Calculated properties

Formula	Symmetry	System	Theory	Remark	Result
2H-MoSe2	P63/mmc	Mg on Mo's site	r2SCAN+rVV10	-	shortest Mg–Se bond length, q = 0 2.61 Å; Δr(Mg) from the lattice site, q = 0 0.01 Å
alpha-GeSe	Pnma	magnesium interstitial (Mg_{i})	HSE06 hybrid DFT	this charge state isn't settled	shortest Mg–Se bond length, q = +2 2.53 Å